DFT results

a-InGaZnO₄ at a low density of 5.53 g/cm³, O atom (neighbours Ga at 1.82 Å (which has 4 O), Zn at 1.98 Å (5 O), In at 2.14 Å (4 O); 2.4 Å from the defect) at an O vacancy (charge 0; the missing O was bonded to 1 In and 2 Ga; nearest metals Ga at 1.6 Å, In at 1.7 Å, Ga at 2.5 Å, Zn at 3.0 Å and Ga at 3.5 Å) by r²SCAN with a full core hole (remark: such values missed their lab check; a learned potential made the glass) => change in oxygen K-edge X-ray absorption onset energy from that of the same atom without the defect 0.05 eV, O K-edge absorption centroid shift relative to the same atom without the defect -0.05 eV